| Compound | System | Theory | Remark | Result |
|---|---|---|---|---|
| 2×1 reconstruction of the clean Si(001) surface | reaction Ge (adatom) + Si (top layer) → Ge (top layer) + Si (adatom) (an adatom's exchange into the top layer), 2.36 nm² supercell | transition-state theory on RPBE//r2SCAN+rVV10 | not checked against measurements; a bare dimer is flat rather than buckled in some state; a structure isn't fully relaxed; its electronic state is in doubt; the path was followed in a higher electronic state | log10 k (k in s⁻¹) at 400 °C 2.8; log10 k (k in s⁻¹) at 600 °C 5.1; log10 k (k in s⁻¹) at 800 °C 6.5; log10 k (k in s⁻¹) at 1000 °C 7.5 |
| Ge(100)-(2×1):H with one H per dimer atom | etch step (*Ge)2(*GeH)GeH + HF(g) + H2O(g) → (*Ge)2(*GeH)GeF + H2(g) + H2O(g) (HF replacing H, with H2O as the proton's relay), cell area 1.28 nm² | transition-state theory on r2SCAN+rVV10 | this method missed its lab check on barriers | log10 of the rate constant in s⁻¹ for reaction from the adsorbed state at 25 °C -10.3; log10 of the rate constant in s⁻¹ for reaction from the adsorbed state at 250 °C -0.7; log10 of the rate constant in s⁻¹ for reaction from the adsorbed state at 600 °C 4.4 |
| H-terminated Si(111) with one H per top-layer Si atom | etch step (*Si)SiHF2 + HF(g) + H2O(g) → *SiH + H2O(g) + SiHF3(g) (HF breaking the last Si-Si back bond, with H2O as the proton's relay), 1.15 nm² supercell | transition-state theory on ωB97M-V//r2SCAN+rVV10 | r2SCAN+rVV10 missed its lab check on barriers | log10 of the rate constant (s⁻¹) from the adsorbed state at 25 °C -8.7; log10 of the rate constant (s⁻¹) from the adsorbed state at 250 °C -0.4; log10 of the rate constant (s⁻¹) from the adsorbed state at 600 °C 4.0 |
| α-cristobalite SiO2(101) with 4.9 single silanols per nm² | reaction Hf-O-H* + Zr(NMe2)4 → Hf-O-Zr(NMe2)3* + HNMe2 (next cycle's ligand exchange; following O-H* + HfCl4 → O-HfCl3* + HCl and then O-HfCl3* + H2O → O-HfCl2(OH)* + HCl and then O-HfCl2(OH)* + H2O → O-HfCl(OH)2* + HCl and then O-HfCl(OH)2* + H2O → O-Hf(OH)3* + HCl; the grafted Hf is bonded to one O and one OH of the surface), 1.63 nm² cell | transition-state theory on r2SCAN+rVV10 | this method missed its lab check on barriers; the products lie above the transition state | log10 of the rate constant in s⁻¹ from the adsorbed state at 100 °C 10.9; log10 of the rate constant in s⁻¹ from the adsorbed state at 200 °C 11.3; log10 of the rate constant in s⁻¹ from the adsorbed state at 300 °C 11.5; log10 of the rate constant in s⁻¹ from the adsorbed state at 400 °C 11.7 |
| OH-terminated amorphous InGaZnO4 (6.9 OH/nm²) | reaction O-GaEt2* + H2O → O-GaEt(OH)* + C2H6 (co-reactant's ligand exchange; following O-H* + GaEt3 → O-GaEt2* + C2H6; the grafted Ga is bonded to two O of the surface), 1.16 nm² supercell | transition-state theory on HSE06-D3(BJ)//r2SCAN+rVV10 | r2SCAN+rVV10 missed its lab check on barriers; a lower path may exist; one patch of a glass that a learned potential made; other bonds change too | log10 of the rate constant in s⁻¹ from the adsorbed state at 100 °C -4.5; log10 of the rate constant in s⁻¹ from the adsorbed state at 200 °C -0.9; log10 of the rate constant in s⁻¹ from the adsorbed state at 300 °C 1.5; log10 of the rate constant in s⁻¹ from the adsorbed state at 400 °C 3.1 |
| W(110) with 3.5 F per nm² on its terrace | etch step *WO2F + *F → WO2F2(g) (the W is an adatom, and takes F from the terrace), 1.13 nm² cell | transition-state theory on r2SCAN+rVV10 | not checked against measurements; other bonds change too; the products lie above the transition state; the saddle may be that of another motion | log10 k for crossing the barrier at 25 °C (k in s⁻¹) 7.5; log10 k for crossing the barrier at 250 °C (k in s⁻¹) 9.7; log10 k for crossing the barrier at 600 °C (k in s⁻¹) 10.9 |
| a-Si3N4 with 4.3 NH2/nm² and 4.3 NH/nm² | etch step (*N)3Si(NH2) + HF(g) + H2O(g) → (*N)2SiF(NH2) + *NH + H2O(g) (HF breaking the Si-N back bond, with H2O as the proton's relay), Si center with Si-N distances of 1.72, 1.75, 1.77 and 1.77 Å before reaction, 1.77 Å bond cleaved, 1.16 nm² simulation cell | transition-state theory on RPBE//r2SCAN+rVV10 | r2SCAN+rVV10 missed its lab check on barriers; a lower path may exist; its edge-sharing tetrahedra may be unusually reactive; one patch of a glass that a learned potential made; one site of one small amorphous model; the surface is metastable, as it has a lower form | log10 of the rate constant in s⁻¹ for reaction from the adsorbed state at 25 °C -17.5; log10 of the rate constant in s⁻¹ for reaction from the adsorbed state at 250 °C -4.2; log10 of the rate constant in s⁻¹ for reaction from the adsorbed state at 600 °C 2.9 |